formula & symmetry & system & method & result \\
\hline
Cs$_{2}$PdSb$_{2}$ & C2/c & - & HSEsol & computed width of the largest electronic gap close to E$_{F}$ 1.288 eV; computed gap between the highest occupied and lowest unoccupied levels 1.288 eV \\
In6CN2 & P-1 & - & HSE06 & D(E) averaged from about 0.4 eV below to about 0.4 eV above E$_{F}$ 0.195 states/eV per atom \\
CaAu$_{3}$Sn$_{3}$ & P2$_{1}$/m & (010) face, 7.0 Å thick & HSE06 & WF 4.12 eV \\
corundum-type V$_{2}$O$_{3}$ & R-3c & point defect C$_{\mathrm{O}}$, 1/24 substitution & PBEsol & D(E) averaged from about 0.4 eV below to about 0.4 eV above E$_{F}$ 0.548 states/eV per atom; DOS spin polarization near E$_{F}$ 29.15 %; total spin magnetic moment of the cell 15.72 μ_B; maximum local spin moment 0.958 μ_B \\